When Ge-site Ca (Ca$_{\mathrm{Ge}}$) in zinc-blende Ge$_{0.5}$Si$_{0.5}$ is calculated with DD-RSH-CAM (remark: a further charge may be stable), the maximum stable charge state, q$_{max}$ is 0.00 e and the lowest stable defect charge state is -2 e.
We ran HSE06 hybrid DFT on Mo on Cd's site in zinc-blende CdS in F-43m and found that its maximum stable charge state, q$_{max}$ is 2 e and its lowest stable defect charge state is 0.00 e.
When Be-site Li (Li$_{\mathrm{Be}}$) in wurtzite beryllium oxide in #186 is calculated with DD-RSH-CAM (remark: a lower state may be missing; a further charge may be stable; this method missed its lab check), the maximum stable charge state, q$_{max}$ is 1 e and the lowest stable defect charge state is -1 e.
We ran HSE06 hybrid DFT on Ti-site Sn (Sn$_{\mathrm{Ti}}$) in rutile titanium dioxide (remark: a charge may not be stable) and found that its maximum stable charge state, q$_{max}$ is 2 e.
When B-site Ti (Ti$_{\mathrm{B}}$) in h-boron nitride in #194 is calculated with DD-RSH-CAM (remark: this method missed its lab check), the maximum stable charge state, q$_{max}$ is 1 e.
When P on O's site in ferroelectric LiTaO3 in R3c is calculated with HSE06 hybrid DFT (remark: a further charge may be stable; not checked against measurements), the maximum stable charge state, q$_{max}$ is 7 e and the lowest stable defect charge state is -1 e.
We ran HSE06 hybrid DFT on In-site Ba (Ba$_{\mathrm{In}}$) in ZB indium phosphide (remark: not checked against measurements) and found that its maximum stable charge state, q$_{max}$ is 1 e and its lowest stable defect charge state is -1 e.
When K on Al's site in InAl7N8 in Cm (an ordered alloy, on the 2a site with 4 N neighbours at a mean 1.91 Å) is calculated with r²SCAN with HSE06 band edges (remark: a lower state may be missing; a further charge may be stable), the maximum stable charge state, q$_{max}$ is 0.00 e and the lowest stable defect charge state is -2 e.
We ran DD-RSH-CAM on Sn-site Ga (Ga$_{\mathrm{Sn}}$) in rutile tin dioxide (remark: the carriers may be the host's own; a charge may not be stable; this method missed its lab check) and found that its maximum stable charge state, q$_{max}$ is 1 e.
When Ge-site N (N$_{\mathrm{Ge}}$) in ordered Ge$_{0.25}$Si$_{0.75}$ in #115 (an ordered alloy) is calculated with HSE06 hybrid DFT (remark: this method missed its lab check), the maximum stable charge state, q$_{max}$ is 1 e and the lowest stable defect charge state is -1 e.
When Ti on Li's site in ferroelectric LiNbO3 in R3c is calculated with HSE06 hybrid DFT (remark: this method missed its lab check), the maximum stable charge state, q$_{max}$ is 3 e and the lowest stable defect charge state is 0.00 e.
We ran DD-RSH-CAM on C-site Si (Si$_{\mathrm{C}}$) in B$_4$C (boron carbide) in #8 (on the 2a site with 6 B neighbours at a mean 1.74 Å) (remark: a charge may not be stable; a further charge may be stable) and found that its maximum stable charge state, q$_{max}$ is 0.00 e and its lowest stable defect charge state is -2 e.
We ran HSE06 hybrid DFT on Al-site Mg (Mg$_{\mathrm{Al}}$) in α-alumina (remark: a lower state may be missing; the carriers may be the host's own; a charge may not be stable; a further charge may be stable; not checked against measurements) and found that its maximum stable charge state, q$_{max}$ is 1 e.
When W on Ta's site in B-Ta2O5 in C2/c is calculated with HSE06 hybrid DFT, the maximum stable charge state, q$_{max}$ is 1 e.
When B on Zr's site in HfZrO4 in Cmmm is calculated with r²SCAN with HSE06 band edges (remark: this method missed its lab check), the maximum stable charge state, q$_{max}$ is 3 e and the lowest stable defect charge state is -1 e.
When a Si interstitial (Si$_{\mathrm{i}}$) in tausonite (strontium titanate) is calculated with HSE06 hybrid DFT (remark: a further charge may be stable; a lower state may be missing; this method missed its lab check), the maximum stable charge state, q$_{max}$ is 4 e and the lowest stable defect charge state is 0.00 e.
When Mo-site C (C$_{\mathrm{Mo}}$) in 2H-molybdenum disulfide is calculated with HSE06 hybrid DFT, the maximum stable charge state, q$_{max}$ is 0.00 e.
We ran HSE06 hybrid DFT on N-site H (H$_{\mathrm{N}}$) in α-silicon nitride (on the 2a site with 3 Si neighbours at a mean 1.73 Å) (remark: a further charge may be stable) and found that its maximum stable charge state, q$_{max}$ is 2 e.
When Ni on In's site in bixbyite In2O3 in Ia-3 (on the 8a site with 6 O neighbours at a mean 2.18 Å) is calculated with DD-RSH-CAM (remark: this method missed its lab check), the maximum stable charge state, q$_{max}$ is 1 e and the lowest stable defect charge state is -1 e.
When Sn substituting for S in free-standing monolayer 1T-SnS$_2$ is calculated with HSE06 hybrid DFT (remark: a further charge may be stable), the highest thermodynamically stable charge state is 2 e and the lowest thermodynamically stable charge state is 0.00 e.
When interstitial Ni in ScAl7N8 in Cm (an ordered alloy) is calculated with r²SCAN with HSE06 band edges (remark: a lower state may be missing; the carriers may be the host's own; a charge may not be stable), the maximum stable charge state, q$_{max}$ is 3 e.
We ran r²SCAN with HSE06 band edges on O-site C (C$_{\mathrm{O}}$) in cubic yttrium oxide (remark: a further charge may be stable) and found that its maximum stable charge state, q$_{max}$ is 4 e and its lowest stable defect charge state is -2 e.
When a Ni interstitial (Ni$_{\mathrm{i}}$) in CaF$_2$ (calcium fluoride) in #225 is calculated with HSE06 hybrid DFT (remark: a lower state may be missing; a further charge may be stable; the carriers may be the host's own; a charge may not be stable; this method missed its lab check), the maximum stable charge state, q$_{max}$ is 3 e.
When a substitutional Br atom (Br$_{\mathrm{Ge}}$) in diamond-cubic germanium is calculated with HSE06 hybrid DFT (remark: a charge may not be stable; this method missed its lab check), the maximum stable charge state, q$_{max}$ is 2 e and the lowest stable defect charge state is -1 e.
When a Pt interstitial (Pt$_{\mathrm{i}}$) in MgO (magnesium oxide) in #225 is calculated with DD-RSH-CAM (remark: a lower state may be missing; the guest may have taken a host atom's site; a further charge may be stable; this method missed its lab check), the maximum stable charge state, q$_{max}$ is 4 e.
We ran dielectric-dependent range-separated hybrid r²SCAN on free-standing 2H-MoSe$_2$ monolayer with Zn at the Mo site and found that its highest thermodynamically stable charge state is 1 e and its lowest thermodynamically stable charge state is -2 e.
When an O interstitial (O$_{\mathrm{i}}$) in tetragonal magnesium fluoride is calculated with DD-RSH-CAM (remark: a lower state may be missing; the carriers may be the host's own; a charge may not be stable; this method missed its lab check), the maximum stable charge state, q$_{max}$ is 2 e.
We ran HSE06 hybrid DFT on Ga-site Mn (Mn$_{\mathrm{Ga}}$) in zinc-blende gallium arsenide in #216 (remark: this method missed its lab check) and found that its maximum stable charge state, q$_{max}$ is 0.00 e and its lowest stable defect charge state is -1 e.
When a Cu interstitial (Cu$_{\mathrm{i}}$) in monoclinic gallium oxide is calculated with DD-RSH-CAM (remark: a lower state may be missing; the carriers may be the host's own; a charge may not be stable; a further charge may be stable; this method missed its lab check), the maximum stable charge state, q$_{max}$ is 3 e.
When P on Si's site in FeSi-type RuSi in P213 is calculated with DD-RSH-CAM (remark: a further charge may be stable; this method missed its lab check), the maximum stable charge state, q$_{max}$ is 1 e and the lowest stable defect charge state is 0.00 e.
When a B interstitial (B$_{\mathrm{i}}$) in orthorhombic tantalum(V) nitride is calculated with r²SCAN with HSE06 band edges (remark: a lower state may be missing), the maximum stable charge state, q$_{max}$ is 3 e and the lowest stable defect charge state is 0.00 e.
We ran HSE06 hybrid DFT on Hf-site Ta (Ta$_{\mathrm{Hf}}$) in monoclinic hafnium oxide (remark: this method missed its lab check) and found that its maximum stable charge state, q$_{max}$ is 1 e and its lowest stable defect charge state is -1 e.